DFT results

We ran DFT-LDA on GaSb (under uniaxial strain of +1% in the [110] direction) and found that its energy difference ΔE with respect to the unstrained lattice is 0.622 meV per atom and its uniaxial tensile stress (negative in compression) is 0.694 GPa.